Calculated properties

With HSE06+D3, we obtain for Hf$_3$Pt$_2$Se$_{10}$ (No. 12) a computed smallest direct gap of 1.277 eV.